magnesium aluminum oxide (MgAl₂O₄) in No. 63, P_Mg, 25% P-doped
functional: DFT-PBEsol
total magnetic moment per cell: 1 Bohr magnetons
largest single-site spin moment (m_max): 0.259 Bohr magnetons

Ga₃Al₂P₂As₃ in No. 5, Fe_Ga (next to 3 As and 1 P), sublattice concentration 1/9
functional: DFT-r2SCAN
total magnetic moment per cell: 5 Bohr magnetons
largest single-site spin moment (m_max): 3.582 Bohr magnetons

Zr₃S₂Se₄ in No. 156, P_S (site 2 of 2), 25% P-doped
functional: r2SCAN+D3(BJ)
remark: doubtful
total magnetic moment per cell: 0.102 Bohr magnetons
largest single-site spin moment (m_max): 0.042 Bohr magnetons

Na4HF3 in Pm-3m, Ca substituting for Na (next to 4 F and 2 H), 1 in 16
functional: WC
remark: doubtful
total magnetic moment per cell: 0.272 Bohr magnetons
largest single-site spin moment (m_max): 0.003 Bohr magnetons